Simulation summary

compound	symmetry	theory	conduction-band effective mass [mₑ]
SrMn2As2	I4/mmm	r²SCAN	0.76
CrMoF5	P21/c	r²SCAN+U	4.80
BaSrCeCrO6	P1	r²SCAN+U	2.10
Sr2V2O7	C2/m	r²SCAN	4.20
PbCdI4	C2/m	r²SCAN+rVV10	0.46
Fr2NaMoBr6	Fm-3m	r²SCAN+U+rVV10	0.84
C12H14Cl2N2Zn	C2/c	r²SCAN+rVV10	3.70
In5As3S3	Pmm2	r²SCAN+rVV10	0.11
Ba3CuTa2O9	C2/m	r²SCAN	5.00
Ga2AlAsSe3	Cm	r²SCAN+rVV10	0.15
AgAlGe2O6	C2/c	r²SCAN	0.42
Ga3Cm(BO3)4	R32	r²SCAN	14.00
Sc2MoO6	P4_2/mnm	r²SCAN	2.80
MoTeSe	P-3m1	r²SCAN+rVV10	0.65
C9H24CoNP2S	P-1	r²SCAN+rVV10	2.10
TlAuCl3	C2/m	r²SCAN+rVV10	1.40